cubic LuNa3O3 (space group #221) | HSE06 hybrid DFT | ΔH_f: -2.17 eV/atom